crystal & symmetry & case & functional & remark & result \\
\hline
Ti$_{6}$InSi & P$\bar{6}$m2, no. 187 & - & HSE06 hybrid DFT & - & DOS within ~0.2 eV of E$_{F}$ 0.457 states/eV per atom \\
Nb$_{4}$B$_{2}$SnSb & P$\bar{6}$m2, no. 187 & lattice fixed to that of Nb$_{4}$B$_{2}$SnAs & r2SCAN meta-GGA & - & DOS within ~0.2 eV of E$_{F}$ 0.297 states/eV per atom \\
MnCuGa & P6$_{3}$/mmc, no. 194 & +2.4% (11$\bar{2}$0) biaxial strain & HSEsol & - & DOS within ~0.2 eV of E$_{F}$ 0.310 states/eV per atom; spin polarisation in the vicinity of the Fermi level -29.46 %; largest atomic spin magnetic moment 4.216 Bohr magnetons \\
Sn2SSeTe2 & P3m1 & - & r²SCAN-L & - & DOS within ~0.2 eV of E$_{F}$ 0.190 states/eV per atom \\
ZrPtNi4 & F-43m & - & DFT (PBEsol) & - & DOS within ~0.2 eV of E$_{F}$ 1.063 states/eV per atom; Voigt–Reuss–Hill shear modulus 107.0 GPa; polycrystalline Young's modulus (Hill) 277.3 GPa; C11 358.5 GPa; C12 160.6 GPa; C44 112.7 GPa \\
TiZrSb & I4mm & - & HSE06 hybrid DFT & - & DOS within ~0.2 eV of E$_{F}$ 0.781 states/eV per atom; mean Fermi velocity ⟨v$_{F}$⟩ 2.653 10⁵ m/s \\
Ta$_{3}$Nb$_{4}$ & I4/mmm, no. 139 & -0.75% (110) biaxial strain & mBEEF & - & DOS within ~0.2 eV of E$_{F}$ 1.490 states/eV per atom \\
VW & Pm$\bar{3}$m, no. 221 & - & DFT-LDA & - & DOS within ~0.2 eV of E$_{F}$ 0.742 states/eV per atom; mean Fermi velocity ⟨v$_{F}$⟩ 6.267 10⁵ m/s; energy relative to the Cmmm phase -15.09 meV atom⁻¹ \\
LaGaGe & P6/mmm, no. 191 & - & DFT (PBEsol) & - & DOS within ~0.2 eV of E$_{F}$ 0.294 states/eV per atom; Voigt–Reuss–Hill shear modulus 50.16 GPa; polycrystalline Young's modulus (Hill) 122.5 GPa; C11 148.2 GPa; C12 52.96 GPa; C13 40.41 GPa \\
Fe3GaAl2 & P4/mmm & -3.6% biaxial strain in the (001) plane & HSE06 hybrid DFT & doubtful: the cell isn't fully relaxed & DOS within ~0.2 eV of E$_{F}$ 0.303 states/eV per atom; spin polarisation in the vicinity of the Fermi level -54.90 %; largest atomic spin magnetic moment 2.945 Bohr magnetons; E(ε) − E(0) 185.7 meV atom⁻¹; direction-averaged in-plane stress σ$_{ip}$ (positive for tension) -3.516 GPa \\
MoIr & P4/mmm & - & r²SCAN+SOC & - & DOS within ~0.2 eV of E$_{F}$ 0.479 states/eV per atom \\
GeSe$_{2}$ & C222, no. 21 & - & optB88-vdW & - & DOS within ~0.2 eV of E$_{F}$ 0.211 states/eV per atom; mean Fermi velocity ⟨v$_{F}$⟩ 2.236 10⁵ m/s \\
ErFe2Si2 & I4/mmm & +2% biaxial strain in the (001) plane & DFT (PBEsol) & doubtful & DOS within ~0.2 eV of E$_{F}$ 2.145 states/eV per atom; E(ε) − E(0) -12.40 meV atom⁻¹ \\
Sr4PtPd & C2/m & - & optB88-vdW & - & DOS within ~0.2 eV of E$_{F}$ 0.334 states/eV per atom \\
CaIrGa3 & I4mm & - & r2SCAN meta-GGA & - & DOS within ~0.2 eV of E$_{F}$ 0.455 states/eV per atom; direction-averaged Drude plasma frequency 5.608 eV; Drude ħω_p (ab-plane component) 5.856 eV; unscreened plasma frequency along c 5.075 eV; direction-averaged resistivity scaling figure of merit (ρ$_{0λ}$) 11.62 10⁻¹⁶ Ω m²; ab-plane ρ × λ 10.75 10⁻¹⁶ Ω m² \\
Rb$_{2}$SrIn & P4/mmm, no. 123 & lattice fixed to that of Ba$_{2}$SrIn & PBEsol+D3(BJ)+SOC & doubtful & DOS within ~0.2 eV of E$_{F}$ 1.157 states/eV per atom; mean Fermi velocity ⟨v$_{F}$⟩ 2.467 10⁵ m/s \\
HgHf$_{2}$Ti & P4/mmm, no. 123 & - & r2SCAN meta-GGA & - & DOS within ~0.2 eV of E$_{F}$ 0.992 states/eV per atom; mean Fermi velocity ⟨v$_{F}$⟩ 2.674 10⁵ m/s \\
Mg$_{2}$PtSi$_{2}$ & P4/mbm, no. 127 & - & HSE06 hybrid DFT & - & DOS within ~0.2 eV of E$_{F}$ 0.216 states/eV per atom \\
ScAg$_{5}$ & F$\bar{4}$3m, no. 216 & - & HSE06 hybrid DFT & doubtful: the k-mesh, or the interpolation on it, may be too coarse & DOS within ~0.2 eV of E$_{F}$ 0.532 states/eV per atom \\
Hf$_{2}$CoPtGe$_{2}$ & P3m1, no. 156 & - & r2SCAN meta-GGA & - & DOS within ~0.2 eV of E$_{F}$ 0.445 states/eV per atom; direction-averaged Drude plasma frequency 2.664 eV; Drude ħω_p (ab-plane component) 2.976 eV; unscreened plasma frequency along c 1.890 eV; direction-averaged resistivity scaling figure of merit (ρ$_{0λ}$) 24.90 10⁻¹⁶ Ω m²; ab-plane ρ × λ 20.43 10⁻¹⁶ Ω m² \\
CoNiCuSn$_{2}$ & P3m1, no. 156 & +2% (11$\bar{2}$0) biaxial strain, out-of-plane dimension fixed & vdW-DF-cx & - & DOS within ~0.2 eV of E$_{F}$ 0.642 states/eV per atom; E(ε) − E(0) 11.93 meV atom⁻¹; direction-averaged in-plane stress σ$_{ip}$ (positive for tension) 5.407 GPa \\
HfTaAl$_{4}$ & F$\bar{4}$3m, no. 216 & lattice fixed to that of HfZrAl$_{4}$ & DFT-LDA & - & DOS within ~0.2 eV of E$_{F}$ 0.471 states/eV per atom \\
SrNiLiGa & R3m, no. 160 & - & M11-L & - & DOS within ~0.2 eV of E$_{F}$ 0.718 states/eV per atom; mean Fermi velocity ⟨v$_{F}$⟩ 3.476 10⁵ m/s \\
Zr$_{2}$Ti$_{3}$VO$_{2}$ & Imm2, no. 44 & - & PBEsol+U & - & DOS within ~0.2 eV of E$_{F}$ 0.635 states/eV per atom \\
Ca3ZnAl3Cd2 & P-62m & - & HSEsol & - & DOS within ~0.2 eV of E$_{F}$ 0.329 states/eV per atom \\
Ca$_{2}$IrRhN$_{2}$ & Pmmm, no. 47 & - & HSE06 hybrid DFT & - & DOS within ~0.2 eV of E$_{F}$ 0.270 states/eV per atom \\
ordered CdSe$_{0.2}$Te$_{0.8}$ & R$\bar{3}$m, no. 166 & - & MVS & - & DOS within ~0.2 eV of E$_{F}$ 0.148 states/eV per atom \\
Cu$_{2}$Te$_{2}$Se & C2/m, no. 12 & lattice fixed to that of Ag$_{2}$Te$_{2}$Se & HSE06 hybrid DFT & - & DOS within ~0.2 eV of E$_{F}$ 0.440 states/eV per atom \\
Ge$_{5}$C & P3m1, no. 156 & - & DFT (PBEsol) & - & DOS within ~0.2 eV of E$_{F}$ 0.099 states/eV per atom \\
Zr$_{3}$Ti$_{3}$Al$_{2}$Si & P$\bar{6}$2m, no. 189 & lattice fixed to that of Zr$_{3}$Ti$_{3}$Sn$_{2}$Si & DFT (PBEsol) & - & DOS within ~0.2 eV of E$_{F}$ 1.212 states/eV per atom \\
Ti$_{3}$Cu$_{4}$Si$_{2}$ & P$\bar{6}$2m, no. 189 & lattice fixed to that of Ti$_{3}$Cu$_{4}$Ge$_{2}$ & optB88-vdW & - & DOS within ~0.2 eV of E$_{F}$ 0.561 states/eV per atom \\
ordered Ti$_{0.75}$Zr$_{0.25}$ & Pmm2, no. 25 & - & HISS+SOC & - & DOS within ~0.2 eV of E$_{F}$ 0.546 states/eV per atom; mean Fermi velocity ⟨v$_{F}$⟩ 4.321 10⁵ m/s \\